First-principles data

Task: estimate the r2SCAN+SOC result for intermetallic Ba6Mg2In (010) (Fmmm) (14.9 Å film).
Answer: electronic density of states near the Fermi level (within about 0.2 eV) 0.900 states/eV per atom

Task: estimate the PBEsol result for a (010) slab of lithium vanadium titanium selenide (LiVTiSe4) (Cm) (5.2 Å film).
Answer: magnetic moment 0.12 μ_B/atom

Task: estimate the r2SCAN result for the (110) surface of TiNi2Ga (P4/mmm) (6.4 Å film).
Answer: γ_surf 1.41 J m⁻²

Q: What does HSE06 give for intermetallic VRu3 (0001) (P63/mmc) (8.4 Å film)?
A: The electronic density of states near the Fermi level (within about 0.2 eV) is 0.658 states/eV per atom.

Task: estimate the r2SCAN result for cesium lead oxide (Cs2PbO2) (P-1).
Answer: formation energy per atom -1.38 eV atom⁻¹

Task: estimate the HSE06 result for a (001) slab of scandium titanium oxide (Sc2TiO5) (Cmcm) (5.0 Å film).
Answer: computed direct gap E_g,dir 4.928 eV

Task: estimate the PET-OMAD-S (machine-learned potential) result for RuRh4Pt7 (P-3m1).
Answer: B_0 274 GPa

Q: What does r2SCAN give for a Na_{Ba} center in barium phosphide (BaP10) (Cmc21) (1 in 6)?
A: The computed max. energy gap near E_F is 1.444 eV and the computed energy of the lowest unoccupied state relative to the highest occupied state is 0.000 eV.

Task: estimate the MS-PBEl result for a Ga_{B} center in AlB2-type YbB2 (1 in 36) (remark: doubtful: it includes the strain energy of another functional's geometry).
Answer: ΔE_sub 0.62 eV

Q: What does PBEsol give for a Re_{Zn} center (site 1 of 3) in 6H-ZnS (P63mc) (1 in 18) (remark: doubtful: the moment doesn't fit the electron count, so bands are partly filled on this k-mesh)?
A: The net magnetic moment of the simulation cell (spin only) is 0.623 μ_B and the largest atomic spin magnetic moment is 0.323 μ_B.

Q: What does HSE06 give for a (110) slab of rubidium potassium manganese fluoride (RbKMnF6) (F-43m) (8.8 Å film)?
A: The ionization energy is 9.71 eV.

Task: estimate the r2SCAN+D3(BJ) result for a V_{Se}[0] center (site 4 of 5) in Ga8Se5S3 (P3m1) (48-atom cell).
Answer: average outward displacement of the defect's nearest neighbors -0.352 Å and displacement d_max of the most displaced host atom 0.357 Å

Q: What does BEEF-vdW give for a Ga_{Al} center (6-fold site) in intermetallic Pt2Al3 (P-3m1) (1 in 27)?
A: The ΔE_sub is 0.70 eV.

Task: estimate the HSE12s result for Ni substituting for Au in HfAuAg (P4/nmm) (1 in 8).
Answer: electronic density of states near the Fermi level (within about 0.4 eV) 0.357 states/eV per atom

Task: estimate the LDA result for intermetallic NbVMn2 (P4/mmm) (remark: doubtful).
Answer: average electron speed at the Fermi level 3.794 10⁵ m/s

Q: What does r2SCAN give for Ni6SiS2 (100) (I4mm) (6.9 Å film)?
A: The electron work function is 4.77 eV.

Task: estimate the r2SCAN result for a C_{Ge} center (next to 2 Ge and 2 Si) in SiGe (P-4m2) (1 in 32).
Answer: ΔE_sub 1.71 eV

Q: What does r2SCAN-L give for a thin (110)-oriented layer of intermetallic Mg4ZnGa (about 12 Å thick, with Al for the outermost Ga)?
A: The computed bandgap energy is 0.00 eV.

Q: What does PBEsol+DMFT give for intermetallic PtCoMn4 (P21/m)?
A: The largest long-lived d-shell local moment in the paramagnetic state is 2.089 μ_B and the maximum equal-time d-shell moment is 2.798 μ_B.

Q: What does r2SCAN+D3(BJ) give for intermetallic Ca4ZnAl (P4/mmm)?
A: The electronic density of states near the Fermi level (within about 0.4 eV) is 0.653 states/eV per atom.

Task: estimate the rVV10 result for an isolated sheet of indium bismuth sulfide (InBiS) (C2/m) (1 layer).
Answer: hole effective mass (harmonic mean over directions) 0.151 m_0

Q: What does EAM (force field) give for intermetallic Co7Ni2 (P-31m) (remark: without LO-TO splitting)?
A: The ω_max(Γ) is 292 1/cm.

Q: What does PET-OMat-S (machine-learned potential) give for RbMgSbBr6 (P312)?
A: The B_0 is 12 GPa.

Q: What does LDA give for a (100) slab of magnesium zinc selenide (MgZnSe2) (Pmn21) (8.2 Å film)?
A: The electron affinity (EA) is 4.00 eV.